Simulation summary

* GaAs, interstitial Ta, charge +2, 3 unpaired electrons: r²SCAN Ta–Ga distance to the 4 nearest Ga neighbors 2.67 Å, harmonic tantalum–gallium stretch constant for the 4 closest gallium atoms 4.7 eV/Å², Ta–As distance to the 6 nearest As neighbors 2.85 Å, harmonic tantalum–arsenic stretch constant for the 6 closest arsenic atoms 2.4 eV/Å²